formula & space group & case & theory & remark & result \\
\hline
BaMg$_{6}$Zn$_{4}$ & P$\bar{6}$m2 & Ba$_{i}^{×}$, vs. pure elements, 33 atoms/cell & r2SCAN & - & E$_{f}$ 2.39 eV \\
InMnF$_{3}$ & Ama2 & - & optB88-vdW & not the ground state & largest on-site spin moment 4.587 Bohr magnetons \\
MgZn$_{5}$Te$_{6}$ & P3m1 & Ga$_{Zn}$ (site 2 of 5), site fraction 1/15 & LDA & doubtful & calculated largest energy gap near the Fermi level 0.771 eV \\
TiTaO$_{4}$ & Cmm2 & Zr$_{Ti}$ (site 2 of 3), site fraction 1/6 & r2SCAN & - & lattice constant a 6.696 angstrom; lattice parameter b 6.745 angstrom; cell length c 9.169 angstrom; ⟨d⟩ from the doped site to its 6 NNs 2.093 angstrom; change in average atomic volume 1.992 % \\
NbVCo$_{2}$ & P4/mmm & Ni$_{Co}$, site fraction 1/16 & PBEsol & - & lattice constant a 2.781 angstrom; cell length c 6.499 angstrom; ⟨d⟩ from the doped site to its 4 NNs 2.448 angstrom; change in average atomic volume 0.231 % \\
Mg$_{4}$ScZn$_{5}$ & P4/mmm & V$_{Zn}^{×}$ (site 2 of 3), 40-atom supercell & PBEsol & - & density of states within about 0.4 eV of the Fermi energy 0.432 states/eV per atom \\
ordered Sr$_{0.75}$Ca$_{0.25}$HfO$_{3}$ & Pm & Lu$_{Hf}$ (site 2 of 2), site fraction 1/8 & r2SCAN & - & lattice constant a 5.728 angstrom; lattice parameter b 8.150 angstrom; cell length c 5.803 angstrom; ⟨d⟩ from the doped site to its 6 NNs 2.156 angstrom; change in average atomic volume 0.897 % \\
FeCo4Pd6Cu & Pmm2 & - & MACE-MPA-0 (machine-learned potential) & - & Debye temperature Θ$_{D}$ from the average sound velocity 389.4 K \\
Mg2La3Au3Sn & Amm2 & (010) surface, 6.5 Å film & HSE06 & - & calculated bandgap 0.00 eV \\
MgCN$_{2}$ & R$\bar{3}$m & Se$_{N}$, site fraction 1/32 & vdW-DF2 & doubtful: it includes the strain energy of another functional's geometry & substitution energy 5.51 eV \\
Ga$_{4}$N$_{3}$As(010) slab & Cm & 8.4 Å slab & LDA & - & conduction band minimum below the vacuum level 4.66 eV \\
Zr$_{3}$NO(0001) slab & R$\bar{3}$ & 15.6 Å slab & HISS & - & density of states within about 0.2 eV of the Fermi energy 0.353 states/eV per atom \\
ordered PdSe$_{0.5}$S$_{1.5}$ & P2$_{1}$ & - & r2SCAN & - & lattice constant a 5.650 angstrom; lattice parameter b 5.541 angstrom; cell length c 8.009 angstrom; density 5.139 g/cc; ⟨d$_{NN}$⟩ 2.224 angstrom; lattice angle β of the conventional cell 90.07 degrees \\
TiMo$_{2}$RuN$_{4}$ & P$\bar{3}$m1 & B$_{N}$ (next to 3 Mo and 3 Ru), site fraction 1/16 & HSE06 & - & density of states within about 0.4 eV of the Fermi energy 0.369 states/eV per atom \\
Ta$_{2}$Pd & P4/nmm & - & r2SCAN & - & cell volume per atom 16.9 Å3/atom \\
Hf$_{2}$IrRhAs$_{2}$ & P$\bar{4}$m2 & - & optB88-vdW & - & cell volume per atom 19.2 Å3/atom \\
ZrIr5P & P4/mmm & - & r2SCAN & - & lattice constant a 3.955 angstrom; cell length c 6.722 angstrom \\
ScZrCu4Ga2 & P-6m2 & neutral Sc-on-Ga antisite, 32-atom cell & HSE06 & - & density of states within about 0.4 eV of the Fermi energy 0.341 states/eV per atom \\
Si-III & - & Bi$_{Si}$, site fraction 1/64 & LDA & doubtful: it includes the strain energy of another functional's geometry & substitution energy 1.37 eV \\
La$_{2}$Zn$_{6}$Ge$_{3}$ & P$\bar{6}$2m & Ga$_{Zn}$ (7-fold site), site fraction 1/18 & LDA & - & density of states within about 0.4 eV of the Fermi energy 0.232 states/eV per atom \\
UB$_{2}$O$_{6}$ & C2/c & free-standing 2D crystal, 2L & PBEsol+U+D4 & - & conduction band minimum below the vacuum level 4.23 eV \\
Ti$_{4}$CuTe$_{8}$ & F$\bar{4}$3m & - & PBEsol+DMFT & - & largest long-lived d-shell local moment in the paramagnetic state 0.220 Bohr magnetons; maximum short-time (τ = 0) d-shell moment 1.548 Bohr magnetons; quasiparticle mass enhancement 1/Z 1.238 \\
La$_{3}$In$_{2}$Ga$_{2}$ & C2/m & - & PET-OMat-S (machine-learned potential) & - & bulk modulus B 48 GPa \\
TaRu & - & (010) thin film, around 10 angstroms thick, outermost ruthenium swapped out for copper & PBEsol & - & ⟨d$_{NN}$⟩ 2.669 angstrom; thickness between the outermost atoms 9.833 angstrom; nearest-neighbour separation between a substitutional atom and the host film 2.677 angstrom \\